Calculated properties

Task: estimate the hybrid DFT (HSE06) result for tetragonal ZrAuIn2 (P4/mmm).
Answer: N(E) within ~0.2 eV of EF 0.322 states/eV per atom, average vF 7.169 10⁵ m/s, Hill-averaged shear modulus GH 48.97 GPa, Hill-averaged Young's modulus 127.4 GPa, elastic stiffness c11 156.6 GPa and elastic stiffness c12 85.93 GPa